Ti$_{2}$Co$_{3}$NiSiGe$_{3}$ in P1 / r2SCAN+rVV10 / volume 13 Å³/atom
BaAgSn in P4/nmm / PBEsol+SOC / volume 30 Å³/atom
Fe$_{2}$Co$_{2}$PtNi in P-3m1 / DFT-PBEsol (remark: without LO-TO splitting) / highest zone-center phonon frequency 298 cm-1
Cu$_{3}$BiTe$_{4}$ in Fmm2 / BLYP / density of states within about 0.4 eV of the Fermi level 0.537 states/eV per atom